| Formula | Symmetry | Theory | Remark | Result |
|---|---|---|---|---|
| ScCmCl$_6$ | C2 | r²SCAN+rVV10 | - | in-plane conduction-band effective mass 16 m_e; electron effective mass m$_n$* (density of states) 11 m_e; effective density of states in the conduction band at 300 K 9.7e+20 cm⁻³; separation between the lowest conduction band and the next one of the same spin 0.00 eV; energy of the opposite-spin conduction band minimum above the CBM 0.07 eV; effective hole mass 2.6 m_e |
| wurtzite MgSe | P6$_3$mc | r²SCAN+rVV10 | - | hole eff. mass (ab plane) 2.6 m_e; hole eff. mass (c direction) 0.66 m_e |
| K$_3$Ir(CN)$_6$ | Pbcn | DFT-r2SCAN | - | C–N nearest-neighbor distance 1.16 Å; Ir–C nearest-neighbor distance 2.01 Å; K–N nearest-neighbor distance 2.79 Å |
| SrCuN | C2/c | r²SCAN + SOC | - | r2SCAN band gap with spin-orbit coupling 0.57 eV |
| Y$_2$RhZn | Amm2 | DFT-r2SCAN | - | interband part of Im ε(ω) at a photon energy of 3 eV 12; interband part of Im ε(ω) at a photon energy of 5 eV 4.7 |
| RbBaRhH$_6$ | F$\bar{4}$3m | DFT-r2SCAN | - | E$_f$ -0.56 eV atom⁻¹ |
| MgSnF$_4$ | P$\bar{1}$ | r²SCAN + SOC | - | spin-splitting energy ΔE (VB) 0.00 meV; valence-band spin-splitting constant 0.00 eV Å; conduction-electron spin splitting 0.00 meV; linear spin-splitting coefficient of the conduction band 0.00 eV Å |
| Fe$_3$CoPt$_6$ | P2$_1$/m | DFT-r2SCAN | - | on-site magnetic moment m_Co 2.22 Bohr magnetons |
| LaRh2IrB | P4/mmm | DFT-r2SCAN | - | μ$_{0M}$ 0.064 T; DOS spin polarization at E$_F$ -14 % |
| K$_3$Mo$_2$Br$_9$ | P6$_3$/m | r²SCAN+U+rVV10 | elastically unstable | elastic stiffness C11 26.6 GPa; elastic stiffness C12 14.9 GPa; elastic stiffness C13 7.4 GPa; elastic stiffness C33 24.1 GPa; elastic stiffness C44 -2.1 GPa |
| NiPd$_2$Cu | P4/mmm | DFT-r2SCAN | - | E$_f$ -0.03 eV atom⁻¹ |
| Ni$_{21}$Zn$_2$B$_{20}$ | I4/mmm | DFT-r2SCAN | - | calculated VBM–CBM gap 0.00 eV |
| SnV$_5$(PO$_4$)$_6$ | P1 | r²SCAN+U | - | mean Sn Bader volume 9.6 Å³; mean V Bader volume 9.0 Å³; mean P Bader volume 2.8 Å³; mean O Bader volume 15.1 Å³ |
| Ba$_2$HfS$_4$ | I4/mmm | r²SCAN+rVV10 | - | band gap pressure coefficient -25.0 meV/GPa; calculated band-gap deformation potential dE_g/d ln V 1.60 eV; calculated volume deformation potential of the minimum direct band gap 2.81 eV; bulk modulus of elasticity 64.0 GPa |
| C14H12BNO8 | P-1 | r²SCAN+rVV10 shifted to the HSE06 gap | - | long-wavelength refractive index 1.74; clamped-ion dielectric permittivity ε(∞) 3.02; refractive index at 589 nm 1.78; long-wavelength refractive-index anisotropy 0.316; birefringence at a wavelength of 589 nm 0.346; Abbe number 24 |
| 2H-MoTe2 | P63/mmc | r²SCAN+rVV10 | - | electron effective mass m$_n$* (density of states) 1.9 m_e; effective density of states in the conduction band at 300 K 6.3e+19 cm⁻³; energy of the next conduction band above the lowest one 0.42 eV; effective hole mass 1.3 m_e; valence band DOS mass 1.5 m_e; effective DOS N$_v$ (T = 300 K) 4.4e+19 cm⁻³ |
| Y$_2$Rh$_5$GaB$_2$ | P4/mbm | DFT-r2SCAN | - | g(E$_F$) 0.30 per eV per atom |
| Na$_4$Ni$_3$Sb$_2$O$_{10}$ | C2/m | r²SCAN+U | - | net magnetization 0.00 μB/atom |
| HoNiAl | P$\bar{6}$2m | DFT-r2SCAN | - | bulk resistivity times mean free path along the axis where the product is largest 16.8 ×10⁻¹⁶ Ω m² |
| Ca$_3$LaPt$_2$ | Pmc2$_1$ | DFT-r2SCAN | - | abs. cross section per particle volume (small sphere in water, 400–700 nm) 31 μm²/μm³; abs. cross section per particle volume (small sphere in water, 700–1350 nm) 6.1 μm²/μm³ |
| Y5NbN6 | C2/m | DFT-r2SCAN | - | elastic stiffness C11 374 GPa; elastic stiffness C12 95.8 GPa; elastic stiffness C13 99.8 GPa; elastic stiffness C22 375 GPa; elastic stiffness C23 100 GPa; elastic stiffness C33 372 GPa |
| Na4Pa3TaN8 | R-3m | r²SCAN shifted to the HSE06 gap | - | direct absorption onset at α = 1 μm⁻¹ 3.27 eV; calculated optical absorption onset relative to E$_g$ 0.50 eV; direct absorption onset at α = 10 μm⁻¹ 3.50 eV; direct absorption coefficient at 589 nm 0.00 per μm; theoretical maximum power conversion efficiency of a 0.5 μm thick solar cell from direct absorption 2.1 % |
| Ni$_3$Ir | I4/mmm | DFT-r2SCAN | - | average imaginary part of the interband relative permittivity (800–2500 nm) 62 |
| HfSb | P2$_1$3 | DFT-r2SCAN | - | unscreened intraband plasma energy 4.10 eV; lowest bulk plasmon energy 18.01 eV; solar absorptance at zero transmittance 50 %; visible light transmission (VLT) through a 10 nm film 25 %; average imaginary part of the interband relative permittivity (800–2500 nm) 17 |
| MgAlF$_5$ | C2/c | DFT-HSE06 | - | calculated VBM–CBM gap 9.51 eV |
| ZrMoAl | Amm2 | DFT-r2SCAN | - | interband part of Im ε(ω) at a photon energy of 0.5 eV 101; interband part of Im ε(ω) at a photon energy of 0.75 eV 60; interband part of Im ε(ω) at a photon energy of 1 eV 49; interband part of Im ε(ω) at a photon energy of 1.25 eV 38; interband part of Im ε(ω) at a photon energy of 1.5 eV 33; interband part of Im ε(ω) at a photon energy of 2 eV 25 |
| Li$_2$CaNpSe$_4$ | P2/m | DFT-r2SCAN | - | hole eff. mass (b direction) 0.70 m_e; m*$_h$ (∥ [101]) 4.7 m_e |
| Zr$_5$AlPb$_2$ | I4/mcm | DFT-r2SCAN | - | total m$_s$ (with SOC) 0.69 μB per formula unit |
| TiTe | P$\bar{6}$m2 | DFT-r2SCAN | - | mean Ti Bader volume 12.8 Å³; mean Te Bader volume 29.7 Å³ |
| Nb$_3$BrCl$_7$ | Cm | r²SCAN+rVV10 | - | calculated VBM–CBM gap 0.38 eV |
| Ir2CuAl8 | Immm | DFT-r2SCAN | - | g(E$_F$) 0.18 per eV per atom |
| Hf$_7$B$_4$C$_4$ | Immm | DFT-r2SCAN | - | PDOS(E$_F$) of hafnium 5d orbitals per eV per atom of Hf 0.23; PDOS(E$_F$) of boron 2p orbitals per eV per atom of B 0.051; PDOS(E$_F$) of carbon 2p orbitals per eV per atom of C 0.091 |